Mg₂CuNiGe₂ (magnesium copper nickel germanide), (010)-cut slab, about 12 Å thick ({001} on the underlying tetragonal axes) by HSE06 hybrid DFT -> near-Fermi-level density of states (DOS, window half-width ≈ 0.2 eV) 0.423 states/eV per atom
InSnSb₂ (indium tin antimonide) in No. 166, Ga atom occupying an In lattice site (Ga_In), 1 in 7 by r2SCAN meta-GGA -> substitutional energy 0.35 eV
InAl₄AsSb₄ in No. 160, Sn atom occupying an In lattice site (Sn_In), 1 in 4 by HSE06 hybrid DFT -> calculated widest band gap in the vicinity of the Fermi level 0.682 eV, calculated gap between the highest occupied and lowest unoccupied levels 0.000 eV
YAgTe2 in P-421m by BEEF-vdW -> compression modulus 39 GPa
intermetallic Ta₅Nb₂Ni₆, (101̄1)-cut slab, about 8 Å thick (on the ordered crystal's own axes) by HSE06 hybrid DFT -> near-Fermi-level density of states (DOS, window half-width ≈ 0.2 eV) 0.643 states/eV per atom
intermetallic SrNbIr₂Al in No. 119, neutral Nb self-interstitial (Nbᵢ), 25-atom cell by DFT (PBEsol) -> near-Fermi-level density of states (DOS, window half-width ≈ 0.4 eV) 0.687 states/eV per atom
Sc₃VO₆ (scandium vanadium oxide) in No. 148, Zr atom occupying a Sc lattice site (Zr_Sc), 8.33% Zr by r²SCANh (remark: doubtful) -> calculated widest band gap in the vicinity of the Fermi level 0.837 eV
Hf₂TaC₂N in No. 156 by r2SCAN meta-GGA -> lattice parameter a 3.222 angstrom, lattice parameter c 7.863 angstrom
intermetallic Ir₂CoZn in No. 160 by MACE-MPA-0 (machine-learned potential) -> single-crystal elastic constant C44 81.41 GPa, Hill-averaged Poisson ratio 0.316, aggregate compressional wave velocity VP 5.027 km s⁻¹, polycrystalline shear wave velocity 2.607 km s⁻¹, Debye temperature (elastic) 363.3 K
1T-VS2 in P-3m1 by PBEsol+DMFT -> long-time d-shell moment in the paramagnet (maximum over sites) 0.456 μ_B, largest instantaneous d-shell magnetic moment 1.837 μ_B
V4InC2Sb in P-6m2, (11-20) surface, 4.6 Å film by r2SCAN meta-GGA -> specific surface energy 1.96 J m⁻²
intermetallic Ta₂Pd₃(110) slab in No. 139, 7.9 Å film by r2SCAN meta-GGA -> E_vac − EF 4.38 eV